4H-type NdLuO3, stress-free, space group P1
functional: r2SCAN+rVV10
remark: not checked against measurements; the 4H hexagonal cell is probably only metastable; the 4H hexagonal cell is partly reconstructed; the 4H hexagonal cell's phonons weren't tested
smallest lattice constant: 5.813 Å
intermediate lattice parameter: 5.821 Å
longest cell parameter: 10.564 Å
cell volume per formula unit: 77.71 Å³
max. displacement from ideal site: 2.35 Å

(La, Ta) co-doped anatase TiO2 (1 La_Ti + 1 Ta_Ti in 16 f.u.), lowest arrangement found, stress-free, space group C2
functional: r2SCAN+rVV10
remark: not checked against measurements
smallest lattice constant: 3.796 Å
intermediate lattice parameter: 3.796 Å
longest cell parameter: 10.029 Å
cell volume per formula unit: 36.13 Å³
max. displacement from ideal site: 0.67 Å